Computed values

wurtz-stannite Cu₂ZnSiS₄ by DD-r2SCANH with spin-orbit coupling => calculated band gap 2.87 eV [experiment: band gap 2.94 eV (orthorhombic, wurtzite-derived)]
LiNbO3-type ZnSnO₃ by r2SCAN => BTE-calculated LTC along the a axis at 300 K using r2SCAN 7.49 W/m·K, BTE-calculated b-direction phonon thermal conductivity κ_ph at 300 K in r2SCAN 7.49 W/m·K, c-axis lattice thermal conductivity at 300 K from the Boltzmann transport equation with r2SCAN 8.65 W/m·K, phonon mean-free-path at a normalised accumulated thermal conductivity of 0.5 at 300 K (Peierls–Boltzmann equation, r²SCAN) 57.2 nm, average lattice thermal conductivity κ_L at 300 K without isotope scattering (Boltzmann transport equation, r2SCAN) 7.98 W/m·K, τ_4ph⁻¹/τ_tot⁻¹ for heat-carrying modes (r2SCAN-BTE, T = 300 K) 13.0 %
CaSnF₄ in P4/mmm, #123 by MPB, on r2SCAN with the gap of HSE06 => minimum center-to-center spacing of two waveguides at a wavelength of 450 nm 1206 nm
LiPd2Sb in Fm-3m by r2SCAN+rVV10 => formation energy -0.61 eV/atom
K₅NbO₅ in Pbcm, #57 by r2SCAN => magnetization M 0.00 μ_B/atom
Ga₄SiSb₂Te in I4̄2m, #121 by AMSET without the carriers' screening of phonons (r2SCAN's bands fitted to HSE06's, with spin-orbit coupling) => AMSET-calculated hole mobility μ_h at 300 K 496 cm² V⁻¹ s⁻¹, AMSET-calculated p-type power factor maximized over carrier concentration at 300 K 18.6 μW/(cm K²), S (AMSET, p = 10¹⁹ cm⁻³, T = 300 K) 212 uV/K, p-type zT_max at 300 K for an assumed κ_lat 0.36, AMSET hole mobility along the second-best axis at 300 K 529 cm² V⁻¹ s⁻¹, hole POP scattering rate at 300 K (undoped crystal) 10.1 per ps
ZrTa₂B₄ in Immm, #71 by r2SCAN => volume 10.8 Å3/atom
Co₂(SeO₃)F₂ in Pnma, #62 by r2SCAN+U => max. atomic moment 2.63 μ_B, magnetisation μ_0M 0.00 T, magnetic energy difference ΔE = E_other − E_FM (lowest-energy other order) -10 meV per magnetic atom
MgTi₃N₄ in Pm3̄m, #221 by r2SCAN, Reuss's bound at 300 K => r2SCAN-calculated K_Reuss at 300 K 256.8 GPa
dolomite-type SrSn(BO₃)₂, temperature: 300, mass of: Sn, mass: 91.2 by Boltzmann equation in r2SCAN, with Sn's mass set to 91.2 => off-diagonal share of the phonon thermal conductivity at 300 K from r2SCAN Boltzmann transport with one atomic species assigned a different mass 3.06 %, r2SCAN BTE 4ph share of heat-carrying phonon scattering at T = 300 K with mass substitution on one element 7.1 %, mean free path Λ_50 at which the normalized cumulative κ_lat reaches 0.5 (r²SCAN BTE, one element's mass modified, T = 300 K) 40.3 nm, a-axis lattice thermal conductivity κ_lat at 300 K with mass substitution on one element (r2SCAN, phonon BTE) 8.85 W/m·K, b-direction κ_ph at 300 K from the Peierls–Boltzmann equation at the r²SCAN level, with one element assigned a different atomic mass 8.85 W/m·K, c-axis lattice thermal conductivity at 300 K from the Boltzmann transport equation in r2SCAN with the atomic mass of one element altered 5.50 W/m·K
CaZnGa₄ in P6/mmm, #191 by r2SCAN => volume 19.1 Å3/atom
Bi₂S₆O₂₁ in P1̄, #2 by r2SCANh => formation energy -1.36 eV/atom